DFT-PBE gives a neutral As vacancy (next to 3 Co, 1 Ni and 6 Si) in CoNiSi2As2 (R3m) (24-atom cell) an average outward relaxation of the first-neighbor shell around the defect of -0.054 Å and a maximum change in position of a host atom of 0.180 Å.